Calculated properties

Formula  Symmetry  Case  Method  Remark  Result
V_O with added H near the a-Al<sub>2</sub>O<sub>3</sub>/a-InGaZn<sub>4</sub>O<sub>7</sub> interface  -  0.4 Å into the amorphous Al2O3 from interface 2  DFT-r2SCAN  one site in one model; the passivant doesn't stay bonded at the defect; this method missed its lab check  O-H bond length, charge state +3 0.972 Å; harmonic ν(O-H) at charge state +3 3625 cm-1; anharmonic O-H stretch vibration wavenumber, q = +3 3430 cm-1; harmonic ω(O-D) at charge state +3 2639 cm-1; anharmonic O-D stretching frequency, charge state +3 2535 cm-1
Dy-substituted wurtzite GaN (8.33% cation-site substitution)  -  stress-free, one quasi-random Ga44Dy4N48 cell, single domain  DFT-HSE06  the same calculation in r2SCAN+rVV10 missed its lab check  piezoelectric tensor component d<sub>33</sub> 4.5 pm/V; piezoelectric tensor component d<sub>31</sub> -2.1 pm/V; piezoelectric tensor component d<sub>15</sub> -3.3 pm/V; piezoelectric strain coefficient d33,f of a laterally clamped film, along c 3.13 pm/V
isolated neutral Mo–Re atom pair  -  lowest electronic state found, relative to the separate atoms  scalar-relativistic CCSD(T)  not checked against measurements  interaction energy at a separation of 0.9 Å 371.9 eV; interaction energy at a separation of 1 Å 220.3 eV
hydroxylated monoclinic ZrO2(-111), with 4.5 bridging OH per nm²  -  trichloro(cyclopentadienyl)hafnium adsorbed, 1.33 nm² cell  rev-vdW-DF2//r2SCAN+rVV10  not checked against measurements; includes a rearrangement of the surface  adsorption energy for molecular (undissociated) adsorption, negative if favorable -2.46 eV
amorphous indium gallium zinc oxide (In:Ga:Zn = 2:2:1 in atomic ratio) with interstitial hydrogen  -  168-atom sample no. 5  HISS  a learned potential made the glass; not checked against measurements  E<sub>CBM</sub> − ε(+1/-1) for the lowest-energy site at each q (hydride only at q = -1) -0.52 eV; E<sub>C</sub> − ε(+1/-1) with each charge state at its lowest-energy site -0.51 eV
a-InGaZnO<sub>4</sub> (cooling rate 270 K/ps)  -  O atom (bonded to 2 In, 1 Ga and 1 Zn; 3.98 Å from the defect) at an O vacancy (charge +2; the missing O was bonded to 1 In and 2 Ga; nearest metals Ga at 2.1 Å, In at 2.2 Å, Ga at 2.4 Å, Zn at 3.0 Å and Ga at 3.0 Å)  LAK on r2SCAN geometries  such values missed their lab check; a learned potential made the glass; includes a lasting rearrangement of the glass  electric quadrupole coupling constant C_Q of the O-17 nucleus 3.23 MHz
non-crystalline In–Ga–Zn oxide with [In]:[Ga]:[Zn] = 1:3:2  -  O atom (neighbours Ga at 1.78 Å (which has 3 O), Ga at 1.90 Å (5 O), In at 2.35 Å (5 O); 3.76 Å from the defect) at an O vacancy holding one H (charge 0; as H on metal; the missing O was bonded to 1 In, 1 Ga and 1 Zn; nearest metals Zn at 1.9 Å, In at 2.2 Å, Ga at 2.9 Å, Zn at 3.3 Å and Zn at 3.7 Å)  HSE06 on r2SCAN geometries  a learned potential made the glass; this form is never the stable one in HSE06  spin-up minus spin-down s-electron count in the atomic PAW sphere 0.002 electrons; l = 1 projected spin population in the atom's PAW augmentation sphere 0.050 electrons
gaseous Ta(OEt)5⁻  -  doublet, anion of: pentaethoxotantalum  ωB97X-D3(BJ)  the ion is at best metastable  minimum Ta–O distance between central atom and ligand 1.961 Å; maximum centre-to-ligand Ta–O distance 2.051 Å; minimum O-Ta-O angle 87 °; θ<sub>max</sub>(O–Ta–O) 176 °
zinc-blende BP  F-43m  C on B's site, charge +1, no free-carrier scattering, 1e20 defects/cm³  PBEsol (partly with r2SCAN force constants) + T-matrix and Boltzmann transport  the same calculation in r2SCAN missed its lab check on dopants that give free carriers  LTC at 300 K with the defect modelled solely by its mass difference ΔM 495 W/m·K; κ<sub>L</sub> (300 K, defect IFC perturbation only) 466 W/m·K
clean (100) surface of silicon with p(2×2) ordering of buckled dimers  -  O atom (in ClMoO2; bonded to Mo, and to Si of the surface) of the adsorbed product of the step MoO2Cl2 → MoO2Cl* + Cl*, coverage 0.85 per nm²  r2SCAN ΔSCF on r2SCAN+rVV10 geometries  its lab check passed, but had no case like this; the product may have lower forms; less sure, as electrons probably drifted into a level that the hole pulls down  O 1s binding energy (referenced to the vacuum level of the adsorbate-free surface, calibrated to one measured line) 535.85 eV
sphalerite-type GaN with Ca and Ta occupying 4.17% and 2.08% of the cation sublattice, respectively  -  stress-free, one quasi-random Ga45Ca2TaN48 cell  r2SCAN+rVV10  -  N effective coordination number 3.9; mean interatomic distance from N to its bonded neighbors 1.952 Å
hydroxylated monoclinic HfO2(-111), with 2.3 terminal OH and 2.3 bridging OH per nm²  -  reaction O-H* + AlCl3 → O-AlCl2* + HCl (first ligand exchange), 1.31 nm² cell  HSE06-D3(BJ)//r2SCAN+rVV10  not checked against measurements  final-state energy with the by-product desorbed, referenced to the isolated reactants (best site found) -2.31 eV
HF/wz-ZnO(10-10) adsorption system (6.0 molecules nm⁻², initially bare surface)  -  reaction HF(g) → HF(surface, split or whole), 1.34 nm² cell  HSE06//r2SCAN+rVV10  not checked against measurements; a rebuilt layer, which a real surface needn't reach  mean reaction energy between zero coverage and this coverage -1.39 eV; coverage-averaged reaction energy, 4.5 nm⁻² → this coverage -1.13 eV
hydroxylated rutile SnO2(110), with 4.7 terminal OH and 4.7 bridging OH per nm²  -  band of the bend of OH bonded to two Sn (the higher in wavenumber of 2 such; 6 modes per cell), 1.3 nm² cell  r2SCAN+rVV10  such values missed their lab check in r2SCAN+rVV10  lowest harmonic frequency in the band 1186 cm-1; ν̃_harm of the band's highest-wavenumber component 1239 cm-1
gaseous SiHF2I⁻  -  doublet, anion of: difluoroiodosilane  ωB97X-D3(BJ)  -  net atomic charge of silicon in the Hirshfeld scheme 0.18 e; net atomic charge of hydrogen in the Hirshfeld scheme -0.12 e; minimum Hirshfeld charge on a single F atom -0.29 e; highest q<sub>Hirshfeld</sub> among the F atoms -0.26 e; net atomic charge of iodine in the Hirshfeld scheme -0.51 e; Hirshfeld ρ<sub>s</sub>(Si) 0.58
vitreous As<sub>2</sub>Se<sub>3</sub>  -  reaction As-As + H2O → As-OH + H-As of one molecule with one As-As bond, at one 2.52 Å bond picked for a low transition state, with the attacked As bonded to 2 Se and 1 As, and the leaving As to 2 Se and 1 As at angles of 86° and 96° to the bond  r2SCAN+rVV10  a learned potential made the glass; includes a lasting rearrangement of the glass  zero-point contribution to the precursor-state energy (referenced to the gas-phase molecule and pristine glass) 0.06 eV
the gas-phase dissociative electron attachment e⁻ + [CuI]2 → CuI⁻ + CuI  -  -  B2GP-PLYP-D3(BJ)//ωB97X-D3(BJ)  not checked against measurements  0 K thermochemical limit for the reaction 1.14 eV
gaseous SiF2Br  -  name: bromodifluorosilyl radical  ωB97M-V//ωB97X-D3(BJ)  -  E(cation//cation) − E(cation//neutral) -1.37 eV; anion relaxation energy (E<sub>relaxed</sub> − E<sub>neutral</sub> geometry) -0.92 eV
amorphous indium gallium oxide with an atomic In:Ga ratio of 3:1  -  O atom (bonded to 2 In and 1 Ga at 1.84 to 2.13 Å), defect-free, quenched sample 1  DFT-r2SCAN  such values missed their lab check; a learned potential made the glass  electric quadrupole coupling constant C_Q of the O-17 nucleus 3.92 MHz; EFG asymmetry parameter η 0.17
Si-N bond breaking in silicon nitride (modeled by the cluster Si(OH)<sub>3</sub>-NH<sub>2</sub>) by an aqueous etchant of HF plus HCl  -  3 further explicit waters, etchant at 1 mol/L, its parts already together, associative path  DLPNO-CCSD(T)/CBS//B3LYP-D4 plus ωB97M-V/SMD solvation  this method missed its lab check; the change with temperature is unreliable; ωB97M-V's Si-N barriers are far below those from measured etch rates  decadic logarithm of the Eyring–Polanyi rate per bond in s⁻¹ at 80 °C with the pre-formed etchant complex at 1 mol dm⁻³ 9.9
the gas-phase protolysis CoCp2 + CH3OH → Co(CH3O)Cp + CpH  -  -  r2SCAN-D4//ωB97X-D3(BJ)  the same calculation in ωB97M-V missed its lab check on transition metals' reaction enthalpies  ΔH<sub>rxn</sub> at 298 K 125.8 kJ/mol
hydrolytic scission of the Si–N linkage of Si(OH)<sub>3</sub>-NHSiH<sub>3</sub>, a molecular model of silicon nitride, facilitated by 1,2-diaminoethane in aqueous medium  -  3 further explicit waters, etchant at 1 mol/L, associative path  ωB97M-V/SMD//B3LYP-D4  this method missed its lab check  ΔG(separated reactants → reactant complex) at 25 °C 4.5 kJ/mol; G(TS1) − G(separated reactants) for Si–O bond formation with H transfer at 25 °C 52.6 kJ/mol; relative Gibbs energy of intermediate 1 (adduct, 25 °C, separated reactants = 0) 35.5 kJ/mol; Gibbs energy ΔG of transition state 2 (transfer of hydrogen) relative to the infinitely separated reactants at 25 °C 68.1 kJ/mol; ΔG(IM2) relative to isolated reactants (adduct, T = 25 °C) 22.5 kJ/mol; relative Gibbs energy of TS3 (Si-N scission, 25 °C, separated reactants = 0) 24.9 kJ/mol
bare Cu(111) surface  -  I atom (bonded to 4 F, and to Cu of the surface) of intact adsorbed IF5, coverage 1.14 per nm²  r2SCAN ΔSCF on r2SCAN+rVV10 geometries  its lab check passed, but had no case like this; partly dissociated, with a bond stretched by over 18%  binding energy of the I 3d5/2 photoemission line (zero at the Fermi level, calibrated using one measured line) 622.53 eV
the reaction CH3CH(CH3)O* → CH3C(CH3)O* + H* on Al-terminated Al3Ti(110)  -  -  rev-vdW-DF2  this method missed its lab check  barrier height from the adsorbed reactant to the transition state 1.61 eV